First-principles data

With PET-MAD-S 1.6 (machine-learned potential), we obtain for Ba2Au6Tl5Pb (Pm) a formation energy of -0.38 eV per atom.

Calculations on BaLaCuS2Se (Cmcm, orthorhombic) with r2SCAN yield a formation energy of -1.95 eV per atom.

Calculations on BeAg2SiTe4 (I-42m) with HSE06 (remark: doubtful: it includes the strain energy of another functional's geometry) yield a formation energy of -0.19 eV per atom.

Calculations on KAu2PO4 (I-42m, tetragonal) with MACE-MPA-0 (machine-learned potential) yield a formation energy of -1.29 eV per atom.

Calculations on kotulskite (palladium monotelluride) (P6_3/mmc, hexagonal) with HSE06 yield a formation energy of -0.48 eV per atom. Experiment gives PdTe (P63/mmc) a formation enthalpy of -9 kcal/mol (298 K).

With PET-MAD-S 1.6 (machine-learned potential), we obtain for K2CdSiTe4 (I-42m, tetragonal) a formation energy of -0.78 eV per atom.

With r2SCAN, we obtain for Co5Ir2 intermetallic (C2/m, monoclinic) (remark: doubtful: it includes the strain energy of another functional's geometry) a formation energy of 0.06 eV per atom.

Calculations on CaAu4Ag2 intermetallic (I4/mmm, tetragonal) with PBEsol yield a formation energy of -0.34 eV per atom.

With MS-PBEl, we obtain for Sc6IrCo5 (Cmmm) (remark: doubtful: it includes the strain energy of another functional's geometry) a formation energy of -0.46 eV per atom.

Calculations on zinc tin hafnium oxide (Zn2SnHfO6) (R3, rhombohedral) with SevenNet-l3i5 (machine-learned potential) yield a formation energy of -2.08 eV per atom.

Calculations on ordered Cd0.25Hg0.75S0.25Te0.75 (Pmm2, orthorhombic) with PET-OMAD-S (machine-learned potential) yield a formation energy of -0.21 eV per atom.

Calculations on ordered PbCdS1.5Te0.5 (Amm2, orthorhombic) with PET-MAD-S 1.6 (machine-learned potential) yield a formation energy of -0.57 eV per atom.

Calculations on In4SiS4 (Cc, monoclinic) with r2SCAN yield a formation energy of -0.54 eV per atom.

Calculations on Na3SeO4F (I4/mcm, tetragonal) with PBEsol yield a formation energy of -1.61 eV per atom.

With HSE06, we obtain for Mg4CdHgS6 (P2/m) a formation energy of -1.15 eV per atom.

Calculations on ZrSnPt3Se10 (P3m1) with HSE06 (remark: doubtful: it includes the strain energy of another functional's geometry) yield a formation energy of -0.67 eV per atom.

With PBEsol, we obtain for Fe5Mn3 intermetallic (I4/mmm, tetragonal) a formation energy of 0.07 eV per atom.

With LAK, we obtain for HgGaC4N4S4 (I-4) (remark: doubtful: it includes the strain energy of another functional's geometry) a formation energy of 0.03 eV per atom.

With r2SCAN, we obtain for ordered Hf0.5Ti0.5Te2 (C2/m, monoclinic) (remark: doubtful: it includes the strain energy of another functional's geometry) a formation energy of -0.90 eV per atom.

With BLYP, we obtain for ZrNi2Al5 (I4/mmm) a formation energy of -0.60 eV per atom.

With PBEsol, we obtain for lanthanum palladium antimonide (LaPdSb) (P6_3/mmc, hexagonal) a formation energy of -1.13 eV per atom.

With PBEsol, we obtain for ordered PbS0.5Se0.5 (P4/mmm, tetragonal) a formation energy of -0.53 eV per atom.

Calculations on Ge6H16O4P2 (P-1, triclinic) with LDA (remark: doubtful: it includes the strain energy of another functional's geometry) yield a formation energy of -0.40 eV per atom.

Calculations on RuSn8 intermetallic (P-62m, hexagonal) with AM05 yield a formation energy of -0.06 eV per atom.

Calculations on HfPdAu intermetallic (I4mm, tetragonal) with HSE06 yield a formation energy of -0.88 eV per atom.

With PBEsol+D3(BJ), we obtain for dicalcium plumbide (Ca2Pb) (Pnma, orthorhombic) (remark: doubtful: it includes the strain energy of another functional's geometry) a formation energy of -0.59 eV per atom. Experimentally, it has a formation enthalpy of -212 kJ/mol, or -0.733 eV/atom (298 K).

With r2SCAN, we obtain for FeNi2Co2Pt4 intermetallic (Cm, monoclinic) a formation energy of -0.18 eV per atom.

Calculations on Rh2Pt2Cu3 (C2/m) with r2SCAN yield a formation energy of -0.04 eV per atom.

Calculations on SnTe3 (P4/mmm) with PBEsol yield a formation energy of -0.11 eV per atom.

Calculations on LiRuNiGa intermetallic (F-43m, cubic) with RPA@r²SCAN (remark: doubtful: it includes the strain energy of another functional's geometry) yield a formation energy of -0.16 eV per atom.

With r2SCAN, we obtain for Cs2IrCl2Br4 (I4/mmm, tetragonal) a formation energy of -1.35 eV per atom.

With r2SCAN, we obtain for HfIrSb (P-42m) a formation energy of -0.76 eV per atom.